compound  symmetry  case  method  remark  defect formation energy [eV]
NbV2Ga2  C2/m  neutral V vacancy, 30-atom cell, from the pure elements  r2SCAN+D3(BJ)  -  2.63
Hf2Zr2TiN5  I4mm  neutral Zr-on-Hf antisite (site 1 of 2), 50-atom cell, from the pure elements  PBEsol  -  -0.12
ordered MoS0.5Te1.5  P3m1  O_i (q = 0), supercell size: 24 atoms, reference: pure elements  HSE06  doubtful: it includes the strain energy of another functional's geometry  0.82
Rb4K2Fe2O5  Cm  V_O (q = 0) (site 2 of 3), supercell size: 26 atoms, reference: pure elements  SOGGA  doubtful: it includes the strain energy of another functional's geometry  4.68
Hf2Sn2S7Se  Pm  neutral S vacancy (site 6 of 7), 24-atom cell, from the pure elements  r2SCAN+D3(BJ)  -  2.31
KAl2NbO6  C2/c  V_O (q = 0) (site 2 of 3), supercell size: 40 atoms, reference: pure elements  vdW-DF2  doubtful: it includes the strain energy of another functional's geometry  6.49
Mg8In  I4/mmm  V_Mg (q = 0) (next to 1 In and 11 Mg), Mg-rich environment, 27 atoms per supercell  HSE06  doubtful: it includes the strain energy of another functional's geometry  0.89
Y3Zn2Al3  Cmcm  Al_Zn (q = 0), supercell size: 48 atoms, reference: pure elements  HSE06  doubtful: it includes the strain energy of another functional's geometry  -0.12
Sc5AlN6  Cmmm  V_Sc (q = 0) (site 2 of 3), supercell size: 24 atoms, reference: pure elements  SevenNet-l3i5 (machine-learned potential)  -  8.21
Ti2S3  P-31c  Ti_i (q = 0), Ti-rich environment, 40 atoms per supercell  r2SCAN  -  -1.32
TiTaAlN  P-6m2  neutral Ti-on-Ta antisite, 32-atom cell, from the pure elements  HSE06  doubtful: it includes the strain energy of another functional's geometry  -1.21
In3Ga5P2As6  P1  As_P (q = 0) (site 1 of 2), supercell size: 32 atoms, reference: pure elements  HSE06  doubtful: it includes the strain energy of another functional's geometry  0.06